DFT results

formula; system; method; remark; upper-bound log10 k(p→∞) at 200 °C, with k in s⁻¹; upper-bound log10 k(p→∞) at 300 °C, with k in s⁻¹; upper-bound log10 k(p→∞) at 400 °C, with k in s⁻¹
gas-phase reaction InCl(OH)2 → In(OH)2 + Cl; -; a collision-limit estimate on CCSD(T)//PBE0-D3(BJ); not checked against measurements; -23.5; -16.4; -11.5
gas-phase reaction Ti(NH2)(OMe)3 → Ti(OMe)3 + NH2; -; a collision-limit estimate on ωB97M-V//PBE0-D3(BJ); not checked against measurements; -16.0; -9.7; -5.4
gas-phase reaction HfCl4 → HfCl3 + Cl; -; a collision-limit estimate on ωB97M(2)//PBE0-D3(BJ); not checked against measurements; -38.1; -28.5; -21.7
the gas-phase reaction Si(NHMe)(OMe)3 → Si(OMe)3 + NHMe; -; a collision-limit estimate on ωB97M(2)//PBE0-D3(BJ); not checked against measurements; -31.2; -22.4; -16.2
gas-phase reaction MgCl(OiPr) → MgCl + OiPr; -; a collision-limit estimate on CCSD(T)//PBE0-D3(BJ); not checked against measurements; -27.0; -19.1; -13.6
gas-phase reaction In(CF3)Cl2 → InCl2 + CF3; -; a collision-limit estimate on r2SCAN-D4//PBE0-D3(BJ); not checked against measurements; -4.4; -0.5; 2.3
the gas-phase reaction Ga(OAc)3 → Ga(OAc)2 + OAc; -; a collision-limit estimate on PBE0-D3(BJ); not checked against measurements; -26.5; -18.3; -12.6
gas-phase reaction AlCl2(dmae) → AlCl2 + dmae; dmae: 2-dimethylaminoethoxo; a collision-limit estimate on CCSD(T)//PBE0-D3(BJ); not checked against measurements; -46.8; -35.0; -26.7